Computed values

Al4SiC4 in P63mc, (20-21) surface; r²SCAN (remark: may be polar); surface energy per unit area: 2.1 J/m2
BaCrF5 in P2_12_12_1, No. 19; r2SCAN+rVV10; average volume per atom: 14 Å³ per atom
Ga2MgN4Sn in Pc, No. 7; the study of doping limits (r2SCAN+rVV10, against HSE06's band edges); E_pin(p-type) − E_VBM: 1.34 eV; n-type doping limit below the conduction band minimum: 0.32 eV
CaGeO3 in P2_1/c, No. 14, (100) face; r²SCAN; EA (semi-local DFT): 2.88 eV; semilocal ionization energy: 6.95 eV
As2Mg in I4_122, No. 98, Fe at the As position (Fe(As)); the study of a defect (r2SCAN, against HSE06's band edges); ΔEf of the defect at midgap under optimal growth conditions for its formation: 2.54 eV
Ti2Zn3 in P4/m, No. 83; r²SCAN; formation energy per atom: -0.2 eV atom⁻¹
Pd48BP15 in Cm; PBEsol; average volume per atom: 14 Å³ per atom
GaNiO3 in P-1, No. 2; r²SCAN (remark: the magnetic order is undecided); largest local moment: 0.87 μB; magnetization: 0.00 T; energy by which FM order is favored over the best competing order: -1 meV per magnetic atom
CeIn4Pd in Cmcm, No. 63; r2SCAN+rVV10; density ρ: 8.35 g/cm³; E_compound − E_competing phases: 2 meV/atom; energy of cohesion: 3.82 eV atom⁻¹; Fermi-level density of states: 0.39 per eV per atom
C2Hf3Tl in P6_3/mmc, No. 194; r2SCAN+rVV10; elongation of the crystal's equilibrium form: 1; flatness of the equilibrium crystal shape: 1.05; surface area fraction of the dominant form on the equilibrium crystal shape: 39 %; ⟨γ⟩_Wulff: 2.32 J/m2; 5 nm particle formation energy: -0.603 eV atom⁻¹; sphericity of the Wulff shape: 0.91
B4Mn in Pnnm, No. 58, double counting: fixed, kelvin: 600; r2SCAN+DMFT at 600 K with a fixed double counting, paramagnetic; DMFT-calculated electronic gap of the paramagnet: 0.0 eV
AlZn3Zr2 in R-3m, No. 166; r²SCAN; bulk modulus B: 115 GPa